Simulation summary

We ran r2SCAN+rVV10 on P21/c-phase ZrO₂ with 3.12% of cation sites Al, 3.12% of cation sites Sc and 1.56% of O sites vacant to compensate charge (fully relaxed, single Zr₃₀AlScO₆₃ SQS) and found that its effective coordination number of Al is 4.9, its mean bond length of Al is 1.906 Å, its effective coordination number of Zr is 6.7, its mean bond length of Zr is 2.138 Å, its effective coordination number of Sc is 6.5 and its mean bond length of Sc is 2.156 Å. We ran r2SCAN+rVV10 on AlN, layered hexagonal, buckling suppressed by constraint, Lu dopant on 16.7% of cation sites (epitaxial constraint: wurtzite-phase (0001), biaxial strain +3%, single quasirandom configuration, Al₄₀Lu₈N₄₈) and found that its effective coordination number of Al is 4.0, its mean bond length of Al is 1.911 Å, its effective coordination number of Lu is 4.7, its mean bond length of Lu is 2.146 Å, its effective coordination number of N is 3.9 and its mean bond length of N is 1.934 Å. We ran r2SCAN+rVV10 on Gd-doped rocksalt Al₀.₆₇Sc₀.₃₃N with 2.08% of the cation sites substituted (fully relaxed, single Al₃₁Sc₁₆GdN₄₈ SQS) and found that its effective coordination number of Al is 5.8, its mean bond length of Al is 2.072 Å, its effective coordination number of Sc is 5.9, its mean bond length of Sc is 2.168 Å, its effective coordination number of Gd is 5.9 and its mean bond length of Gd is 2.257 Å. When wurtzite Al₀.₇₅Sc₀.₂₅N doped with 8.33% Ga on the cation sites ((0001) epitaxial film, +1% biaxial strain, alloy modeled by one Al₃₂Sc₁₂Ga₄N₄₈ SQS) is calculated with r2SCAN+rVV10, the effective coordination number of Al is 4.0, the mean bond length of Al is 1.909 Å, the effective coordination number of Ga is 4.0, the mean bond length of Ga is 1.963 Å, the effective coordination number of Sc is 4.0 and the mean bond length of Sc is 2.083 Å. When P21/c-phase ZrO₂ with 12.5% of cation sites Al, 6.25% of cation sites Ti and 3.12% of O sites vacant to compensate charge (fully relaxed, single Zr₂₆Al₄Ti₂O₆₂ SQS) is calculated with r2SCAN+rVV10, the effective coordination number of Al is 5.1, the mean bond length of Al is 1.896 Å, the effective coordination number of Zr is 6.4, the mean bond length of Zr is 2.124 Å, the effective coordination number of Ti is 4.9 and the mean bond length of Ti is 1.925 Å. We ran r2SCAN+rVV10 on wurtzite AlN co-doped with Ga (12.5% of cation sites) and Y (12.5% of cation sites) (fully relaxed, single Al₃₆Ga₆Y₆N₄₈ SQS) and found that its effective coordination number of Al is 4.0, its mean bond length of Al is 1.903 Å, its effective coordination number of Y is 4.0, its mean bond length of Y is 2.187 Å, its effective coordination number of Ga is 4.0 and its mean bond length of Ga is 1.967 Å. We ran r2SCAN+rVV10 on polar orthorhombic (Pca21) HfO2 with Al on 12.5% of the cation sites and Ta on 12.5% of the cation sites (stress-free, one quasi-random Hf24Al4Ta4O64 cell) and found that its effective coordination number of Al is 5.4, its mean bond length of Al is 1.931 Å, its effective coordination number of Hf is 6.4, its mean bond length of Hf is 2.110 Å, its effective coordination number of Ta is 6.1 and its mean bond length of Ta is 2.016 Å. When antipolar orthorhombic (Pbca) ZrO₂ doped with 6.25 cat.% Al, charge-compensated by oxygen vacancies on 1.56% of the O sites (Zr₃₀Al₂O₆₃ SQS supercell, one configuration, matched to the polar phase's (001) plane at +2% biaxial strain, own lowest-energy orientation) is calculated with r2SCAN+rVV10, the effective coordination number of Al is 4.8, the mean bond length of Al is 1.916 Å, the effective coordination number of Zr is 6.7, the mean bond length of Zr is 2.157 Å, the effective coordination number of O is 3.3 and the mean bond length of O is 2.136 Å. We ran r2SCAN+rVV10 on (Al, Ta) co-doped rutile TiO₂ with 1 Al and 1 Ta on Ti sites in 8 formula units (lowest-energy config. found, fully strained (101) epi film on IrO₂, SG P1) (remark: not checked against measurements; for one orientation of the dopants) and found that its effective coordination number of Al is 6, its largest displacement of Al from its ideal site is 0.01 Å, its mean bond length of Ta is 1.971 Å, its shortest bond of Ta is 1.957 Å, its effective coordination number of Ta is 6 and its largest displacement of Ta from its ideal site is 0.03 Å. We ran r2SCAN+rVV10 on Cr-doped rocksalt AlN with 41.7% of the cation sites substituted (fully relaxed, single Al₂₈Cr₂₀N₄₈ SQS) (remark: an electronic state is unsure) and found that its effective coordination number of Al is 6.0, its mean bond length of Al is 2.036 Å, its effective coordination number of Cr is 6.0, its mean bond length of Cr is 2.066 Å, its effective coordination number of N is 6.0 and its mean bond length of N is 2.048 Å. When the perovskite modification of LaAlO₃ (I4/mcm phase, (001) film, biaxial strain of -3%) is calculated with r2SCAN+rVV10 (remark: not checked against measurements), the effective coordination number of Al is 5.9, the largest displacement of Al from its ideal site is 0.00 Å and the largest displacement of O from its ideal site is 0.21 Å. When AlN with dual cation substitution by Mg (25%) and Mo (8.33%) in the layered-hexagonal (h-BN-type) phase, layers held planar (fully relaxed, single Al₃₂Mg₁₂Mo₄N₄₈ SQS) is calculated with r2SCAN+rVV10, the effective coordination number of Al is 4.4, the mean bond length of Al is 1.946 Å, the effective coordination number of Mo is 4.3, the mean bond length of Mo is 1.931 Å, the effective coordination number of Mg is 4.8 and the mean bond length of Mg is 2.086 Å. When wurtzite Al₀.₇₅Sc₀.₂₅N doped with 8.33% Y on the cation sites ((0001) epitaxial film, +2% biaxial strain, alloy modeled by one Al₃₂Sc₁₂Y₄N₄₈ SQS) is calculated with r2SCAN+rVV10, the effective coordination number of Al is 3.9, the mean bond length of Al is 1.924 Å, the effective coordination number of Y is 4.2, the mean bond length of Y is 2.229 Å, the effective coordination number of Sc is 4.1 and the mean bond length of Sc is 2.107 Å. When layered hexagonal (held flat) AlN with Lu on 41.7% of the cation sites (stress-free, one quasi-random Al28Lu20N48 cell) is calculated with r2SCAN+rVV10, the effective coordination number of Al is 4.2, the mean bond length of Al is 1.976 Å, the effective coordination number of Lu is 4.7, the mean bond length of Lu is 2.205 Å, the effective coordination number of N is 4.1 and the mean bond length of N is 2.047 Å. When wurtzite AlN co-doped with Zn (16.7% of cation sites) and Ti (16.7% of cation sites) ((0001) epitaxial film, -2% biaxial strain, alloy modeled by one Al₃₂Zn₈Ti₈N₄₈ SQS) is calculated with r2SCAN+rVV10, the effective coordination number of Al is 3.9, the mean bond length of Al is 1.874 Å, the effective coordination number of Zn is 3.9, the mean bond length of Zn is 2.003 Å, the effective coordination number of Ti is 3.9 and the mean bond length of Ti is 1.906 Å. When layered hexagonal (held flat) Al0.67Sc0.33N with Y on 12.5% of the cation sites (stress-free, one quasi-random Al26Sc16Y6N48 cell) is calculated with r2SCAN+rVV10, the effective coordination number of Al is 4.3, the mean bond length of Al is 1.984 Å, the effective coordination number of Sc is 4.8, the mean bond length of Sc is 2.133 Å, the effective coordination number of Y is 4.9 and the mean bond length of Y is 2.244 Å. We ran r2SCAN+rVV10 on wurtzite AlN co-doped with Ca (25% of cation sites) and Zr (25% of cation sites) (fully relaxed, single Al₂₄Ca₁₂Zr₁₂N₄₈ SQS) and found that its effective coordination number of Al is 3.9, its mean bond length of Al is 1.916 Å, its effective coordination number of Ca is 4.1, its mean bond length of Ca is 2.321 Å, its effective coordination number of Zr is 3.8 and its mean bond length of Zr is 2.074 Å. We ran r2SCAN+rVV10 on Al₀.₆₇Sc₀.₃₃N, layered hexagonal, buckling suppressed by constraint, Y dopant on 8.33% of cation sites (epitaxial constraint: wurtzite-phase (0001), biaxial strain -1%, single quasirandom configuration, Al₂₈Sc₁₆Y₄N₄₈) and found that its effective coordination number of Al is 3.4, its mean bond length of Al is 1.847 Å, its effective coordination number of Sc is 4.1, its mean bond length of Sc is 2.037 Å, its effective coordination number of Y is 4.4 and its mean bond length of Y is 2.162 Å. When Hf₀.₅Zr₀.₅O₂ with the monoclinic P21/c structure and dual cation substitution by Al (9.38%) and P (9.38%) (fully relaxed, single Hf₁₃Zr₁₃Al₃P₃O₆₄ SQS) is calculated with r2SCAN+rVV10, the effective coordination number of Al is 5.1, the mean bond length of Al is 1.915 Å, the effective coordination number of Hf is 6.4, the mean bond length of Hf is 2.110 Å, the effective coordination number of Zr is 6.2 and the mean bond length of Zr is 2.119 Å. We ran r2SCAN+rVV10 on B3-type Al₀.₆₇Sc₀.₃₃N:Ge with cation-site occupancies of 12.5% Ge and 4.17% compensating vacancies (fully relaxed, single Al₂₄Sc₁₆Ge₆N₄₈ SQS) and found that its effective coordination number of Al is 3.9, its mean bond length of Al is 1.904 Å, its effective coordination number of Sc is 3.9, its mean bond length of Sc is 2.073 Å, its effective coordination number of Ge is 3.9 and its mean bond length of Ge is 1.876 Å. When monoclinic (P21/c) Hf0.5Zr0.5O2 with Al on 6.25% of the cation sites and compensating vacancies on 1.56% of the O sites (clamped to the polar phase's (111) plane at -2% biaxial strain, in its own lowest orientation, one quasi-random Hf15Zr15Al2O63 cell) is calculated with r2SCAN+rVV10 (remark: the monoclinic phase is strongly distorted), the effective coordination number of Al is 4.9, the mean bond length of Al is 1.891 Å, the effective coordination number of Hf is 6.3, the mean bond length of Hf is 2.108 Å, the effective coordination number of Zr is 6.2 and the mean bond length of Zr is 2.115 Å. When AlN with dual cation substitution by Zn (16.7%) and V (8.33%) in the layered-hexagonal (h-BN-type) phase, layers held planar (fully relaxed, single Al₃₆Zn₈V₄N₄₈ SQS) is calculated with r2SCAN+rVV10, the effective coordination number of Al is 4.5, the mean bond length of Al is 1.943 Å, the effective coordination number of Zn is 4.6, the mean bond length of Zn is 2.052 Å, the effective coordination number of V is 4.2 and the mean bond length of V is 1.884 Å. When antipolar orthorhombic (Pbca) ZrO2 with Al on 18.8% of the cation sites and compensating vacancies on 4.69% of the O sites (stress-free, one quasi-random Zr26Al6O61 cell) is calculated with r2SCAN+rVV10, the effective coordination number of Al is 5.0, the mean bond length of Al is 1.888 Å, the effective coordination number of Zr is 6.5, the mean bond length of Zr is 2.136 Å, the effective coordination number of O is 3.1 and the mean bond length of O is 2.072 Å. When O-substituted wurtzite Al₀.₇₅Sc₀.₂₅N (anion-site fraction 6.25%) with compensating cation vacancies (cation-site fraction 2.08%) ((0001) epitaxial film, 0% biaxial strain, alloy modeled by one Al₃₅Sc₁₂N₄₅O₃ SQS) is calculated with r2SCAN+rVV10, the effective coordination number of Al is 4.0, the mean bond length of Al is 1.895 Å, the effective coordination number of Sc is 4.1, the mean bond length of Sc is 2.073 Å, the effective coordination number of N is 3.8 and the mean bond length of N is 1.927 Å.